Simulation summary

PBEsol run on SnGe2C2Si7 [Cm, no. 8] finished: formation energy = 0.2 eV per atom
r2SCAN run on Zr4Ag3(100) slab [I4/mmm, no. 139], 5.0 Å thick finished: density of states within about 0.2 eV of the Fermi level = 1.205 states/eV per atom
r²SCAN+SOC run on YHfN2 [R-3m], (11-20) surface, 6.5 Å film finished: surface energy = 2.6 J/m²
PBEsol run on ZrFe5Ga7 [C2], neutral Ga vacancy (next to 6 Fe, 7 Ga and 1 Zr), 26-atom cell, from the pure elements (remark: doubtful: it relaxed to a cell whose proportions differ from the given one's by over 8%) finished: formation energy = 1.9 eV